At the HSE06 level, Fe_{i}–Ge_{Si} in c-Si (charge +1, spin 3/2, about Cs symmetry, nucleus: Fe with 9 Si at 2.41 to 2.79 Å and 1 Ge at 2.83 Å, part of the defect and with the most spin) shows a net spin on the atom (in its Voronoi cell) of 2.773 electrons, a net s spin on the atom (in its PAW sphere) of 0.016 electrons, a net p spin on the atom (in its PAW sphere) of 0.016 electrons and a net d spin on the atom (in its PAW sphere) of 2.705 electrons.